DFT results

r2SCAN with HSE06 band edges gives the Be4B/3C-SiC(001) metal-semiconductor junction (remark: this method failed its lab check) an n-type barrier height of 0.21 eV and a p-type barrier height of 2.01 eV.
r2SCAN+rVV10 with HSE06 band edges gives orthorhombic CaSc2O4(001) covered by trigonal PtSe2(0001) (remark: this method failed a lab check: a barrier's change between two metals on one substrate) an n-type barrier height of 3.19 eV and a p-type barrier height of 2.01 eV.
r2SCAN with HSE06 band edges gives the PtGe2/InAlP2(110) metal-semiconductor junction (remark: this method failed a lab check: a barrier's change between two contacts on one III–V crystal; this method failed a lab check: a barrier's change between two nitrides or other such compounds on Si or Ge) an n-type barrier height of 1.41 eV and a p-type barrier height of 0.82 eV.
r2SCAN+rVV10 with HSE06 band edges predicts that Fm-3m TbTe(100) on Pn-3m Ag2O(100) (remark: this method failed a lab check: a barrier's change between two metals on one substrate; 4f levels left out) has an n-type barrier height of -0.06 eV and a p-type barrier height of 1.09 eV.
r2SCAN with hybrid band edges gives a 4H-SiC channel with a GaNdO3 dielectric (remark: a learned potential made the glass; this method failed a lab check: barrier for electrons; 4f levels left out) a conduction band lineup (insulator measured from the semiconductor) of 0.055 eV.
r2SCAN with HSE06 band edges gives the VB2/Cd2SeTe(001) metal-semiconductor junction (remark: this method failed its lab check) an n-type barrier height of -0.12 eV and a p-type barrier height of 1.22 eV.
r2SCAN+rVV10 with HSE06 band edges gives monolayer WSi2N4 on Au(100) (remark: this method failed a lab check: a barrier's change between two contacts, against spectra) an n-type barrier height of 1.498 eV and a p-type barrier height of 1.196 eV.
r2SCAN+rVV10 with HSE06 band edges predicts that tetragonal BaWO4(101) covered by hexagonal Ru2B3(10-12) (remark: this method failed a lab check: a barrier's change between two metals on one substrate) has an n-type barrier height of 2.21 eV and a p-type barrier height of 4.01 eV.